## c-indium oxide, interstitial F adjacent to interstitial F, charge -1, spin 1/2, about C1 symmetry, nucleus: In with 6 O at 2.11 to 2.24 Å, 4.64 Å from the atom with the most spin
PBEsol on HSE06 geometries results
remark: the isotropic part lacks core polarization
isotropic part of the ¹¹⁵In hyperfine interaction: -28.2 MHz
¹¹⁵In dipolar hyperfine coupling T (A∥ = A_iso + 2T): 2.03 MHz

## IGZO (InGaZnO₄) (P2/m), W atom occupying an In lattice site adjacent to an In vacancy, Ga and Zn ordered in rows, charge +1, spin 1/2, on the In site with 6 O at a mean 2.19 Å and the In site with 6 O at a mean 2.19 Å, about C1 symmetry, nucleus: In with 6 O at 2.13 to 2.24 Å, 5.06 Å from the atom with the most spin
DD-PBE0 on HSE06 geometries results
remark: the isotropic part lacks core polarization
isotropic part of the ¹¹⁵In hyperfine interaction: -4.75 MHz
¹¹⁵In dipolar hyperfine coupling T (A∥ = A_iso + 2T): 0.26 MHz